rev-vdW-DF2 gives an antiparallel bilayer of WSi2N4 on MoSi2N4 in AbBcBbA BaAcAaB stacking (stacking listed bottom to top, anions in uppercase, layers strained to a common in-plane lattice constant) (remark: not checked against measurements; sensitive to the choice of valence shells) an interlayer gap Δz between the interfacial atomic planes of 2.893 Å.
optB86b-vdW predicts that bilayer MoSSe with the Se–Se interface (S–Mo–Se/Se–Mo–S) and AbA BcB stacking (stacking listed bottom to top, anions in uppercase) (remark: not checked against measurements; sensitive to the choice of valence shells) has an interlayer gap Δz between the interfacial atomic planes of 3.226 Å.
LDA gives double-layer α-In2Se3 with an AbBcA lower layer (4-fold side down) and a BaCcB upper layer (4-fold side up) (biaxially strained by -2%, stacking written from the bottom layer up, anion sites capitalized) (remark: not checked against measurements; a layer's own planes slip at some shifts, so it may keep its form only by symmetry) an interlayer gap Δz between the interfacial atomic planes of 2.837 Å, a potential step (top vacuum minus bottom vacuum) of 35.2 mV, a rigid-layer shear mode frequency of 13.1 cm^-1, an out-of-plane rigid-layer mode frequency of 23.0 cm^-1 and a V_top − V_bottom (mean electrostatic potential at each layer's atoms) of 36.1 mV.
r2SCAN+rVV10 gives 1L H-WSTe (Te-W-S, Te side down) on 1L MoSe2 in the AbA BaB configuration (stacking listed bottom to top, anions in uppercase, layers strained to a common in-plane lattice constant) (remark: not checked against measurements) an interlayer gap Δz between the interfacial atomic planes of 3.416 Å, a potential step (top vacuum minus bottom vacuum) of -1321.4 mV, a rigid-layer shear mode frequency of 17.2 cm^-1, an out-of-plane rigid-layer mode frequency of 27.6 cm^-1 and a sheet density of electrons donated by the lower layer to the upper layer of -4.94 ×10¹² cm⁻².
r2SCAN+rVV10 predicts that a bilayer of α-In2Se3-type Ga2S3 (fourfold side up) on α-In2Se3-type Ga2S3 (fourfold side down) in AbBcA BcAaB stacking (stacking listed bottom to top, anions in uppercase) (remark: not checked against measurements) has an interlayer gap Δz between the interfacial atomic planes of 3.119 Å, a rigid-layer shear mode frequency of 16.6 cm^-1 and an out-of-plane rigid-layer mode frequency of 28.2 cm^-1.
optB86b-vdW gives rhombohedral-stacked bilayer BN (Ab Bc from bottom to top) (biaxially strained by +4%, stacking written from the bottom layer up, anion sites capitalized) (remark: not checked against measurements; sensitive to the choice of valence shells) an interlayer gap Δz between the interfacial atomic planes of 3.265 Å.
r2SCAN+rVV10 gives 2L H-MoTe2 (parallel, AbA BcB) (at 1 GPa vertical pressure, sites listed from the bottom up, capitals for anions) (remark: not checked against measurements) an interlayer gap Δz between the interfacial atomic planes of 3.415 Å, a potential step (top vacuum minus bottom vacuum) of -67.5 mV, a rigid-layer shear mode frequency of 17.4 cm^-1, an out-of-plane rigid-layer mode frequency of 28.4 cm^-1, an energy difference between the two topmost valence bands at K of 78 meV and a V_top − V_bottom (mean electrostatic potential at each layer's atoms) of -64.3 mV.
optB86b-vdW predicts that an antiparallel bilayer of CdI2-type CaCl2 on InSe in AbbA BaC stacking (stacking listed bottom to top, anions in uppercase, layers strained to a common in-plane lattice constant) (remark: not checked against measurements; sensitive to the choice of valence shells) has an interlayer gap Δz between the interfacial atomic planes of 3.043 Å.